Computed values

* Ti4CrGe3 in I4/mcm: r2SCAN+DMFT at 600 K with a fixed double counting, paramagnetic gap in the paramagnetic DMFT spectral function 0.0 eV, mass enhancement m*/m from DFT+DMFT 1.28, instantaneous local moment (DFT+DMFT) 2.065 μ_B
* FeRh3Al4 in Im-3m: r2SCAN bulk modulus B0 197 GPa
* PbRuF6 in P-1: r2SCAN bulk modulus B0 30 GPa
* Sc3TiN4 in Cmmm: the RPA on the bulk modulus (on r2SCAN's orbitals) random phase approximation (RPA) bulk modulus B 230 GPa
* BP4S3Br3 in P21/m: r2SCAN+D4 bulk modulus B0 11 GPa
* Fe3Co4Ga in P4/mmm: r2SCAN largest local moment 3.07 μ_B, magnetization 1.90 T, magnitude of the spin polarisation P at the Fermi energy 80 %, energy change from FM to the most stable non-FM ordering 241 meV per magnetic atom
* Mg2CoH5 in P4/nmm: r2SCAN E_form -0.30 eV atom⁻¹ [expt.: formation enthalpy -215 kJ/mol]
* HfWSi(101) surface in Pnma: r2SCAN surface energy per unit area 2.56 J/m²
* Ti5Ge3 in P63/mcm: r2SCAN shear modulus of elasticity 89 GPa, elastic modulus (E) 219 GPa
* SrBi6V4O20 in P-1: HSE06 average volume per atom 15.3 Å³/atom
* BaIn2Te2S2 in F222: G0W0 with spin-orbit coupling computed band gap Eg 2.83 eV
* ScB3O6 in Ibam: r2SCAN theoretical density 3.23 g/cc, energy relative to competing phases 67 meV atom⁻¹, cohesive energy (E_coh) 6.82 eV atom⁻¹
* Zr2Fe3Ge in P63/mmc: r2SCAN E_form -0.39 eV atom⁻¹
* As2S5 in P-1: r2SCAN magnetic moment per atom 0.00 Bohr magnetons per atom
* Heusler Ni2HfGa: r2SCAN computed band gap Eg 0.00 eV
* ordered CaTe0.8S0.2 in Immm: r2SCAN (remark: without LO-TO splitting) ω_max(Γ) 242 cm-1